Computed values

Q: What does r2SCAN+SOC give for a (10-10) slab of La3PdGa3Ge2 (P-62m) (film thickness 12.5 Å) (remark: doubtful: it includes the strain energy of another functional's geometry)?
A: The surface energy is 0.84 J/m2.

Q: What does rev-vdW-DF2 give for a neutral Pt vacancy (site 2 of 3) in Pt5PdGe2Si (Cm) (27-atom cell)?
A: The near-Fermi-level density of states (DOS, window half-width ≈ 0.4 eV) is 0.251 states/eV per atom.